Computed values

Calculations on the V_N^{0} defect (site 8 of 8) in Ge3N8Si2Sn (Pm) (28-atom cell, μi = μi(pure element)) with DFT (LDA) (remark: doubtful: it includes the strain energy of another functional's geometry) yield an E_f of 4.82 eV.
Calculations on the H_i^{0} defect in AlGaO3 (R32) (40-atom cell, μi = μi(pure element)) with PBEsol+D3 (remark: doubtful: it includes the strain energy of another functional's geometry) yield an E_f of 2.94 eV.
With r2SCAN+rVV10, we obtain for the V_Si^{0} defect (site 7 of 9) in ordered Sn0.1Si0.9 (Cm) (Si-rich environment, 30 atoms per supercell) (remark: doubtful: a label or description may not fit the structure that was computed) an E_f of 3.61 eV.
Calculations on a neutral W vacancy in WMoO6 (P4mm) (32-atom cell, from the pure elements) with DFT-PBE (remark: doubtful: it includes the strain energy of another functional's geometry) yield an E_f of 16.52 eV.